Calculated properties

Calculations on monoclinic ZnCd2MgSO3 in No. 6 (uniaxially strained by +1.6% along [010], zero transverse strain) with HSE12s yield a computed band-gap energy of 2.0 eV. Calculations on orthorhombic AlIn4PN4 in No. 44 with HISS yield an electron band mass of 0.13 m0.